Calculated properties

We ran HISS on the F-for-O substitution in amorphous Ga-Zn oxide with 1 Ga to every 1 Zn (EF at the CBM, chemical potentials referenced to ½F2 and ½O2) (remark: a learned potential made the glass; not checked against measurements) and found that its site-to-site variation (standard deviation) of ΔHf for the defect with charge +1 is 0.35 eV.
We ran DD-PBE0 on interstitial H in amorphous In-Nb oxide (In:Nb = 5:1) (Fermi level at the conduction band minimum, against ½H2) (remark: a learned potential made the glass; not checked against measurements; single trapped electrons weren't searched, and may be lower in hybrids; some of its traps are shallow in r2SCAN, and may ionise in a larger cell) and found that its site-to-site variation (standard deviation) of ΔHf for the defect with charge -1 is 0.39 eV.
When one H atom captured in an O vacancy in a-GaSnZnO_x (Ga:Sn:Zn = 1:2:4) (EF at the CBM, chemical potentials referenced to ½O2 and ½H2) is calculated with r2SCAN meta-GGA (remark: a learned potential made the glass; not checked against measurements; some of its traps are shallow in r2SCAN, and may ionise in a larger cell; at some sites another trap is over 1 eV lower), the site-to-site variation (standard deviation) of ΔHf for the defect with charge -1 is 0.41 eV.
We ran HSE06 (relaxed in HSE06) on the Cl-for-O substitution in amorphous In-Ga oxide with 3 In to every 1 Ga (EF at the CBM, chemical potentials referenced to ½Cl2 and ½O2) (remark: a learned potential made the glass; not checked against measurements; some sites trap no further electrons) and found that its site-to-site variation (standard deviation) of ΔHf for the defect with charge +1 is 0.30 eV.